Computed values

* Co2FeSi6 (No. 164): DFT (PBEsol) volume per atom 12.6 Å^3/atom